Simulation summary

crystal; symmetry; method; phonon-limited resistivity at 300 K [μΩ cm]
B2 TiRu; Pm-3m; DFT (PBEsol); 5.1
AlB2-type LuB2; -; DFT (r2SCAN); 10.2